According to OFR2, tantalum trialuminide (TaAl3) (space group P4/mmm) has a ⟨v_F⟩ of 6.241 10⁵ m/s.

According to GGA-PBEsol, CdCuZn2 (space group P4/mmm) (remark: doubtful) has a ⟨v_F⟩ of 13.02 10⁵ m/s.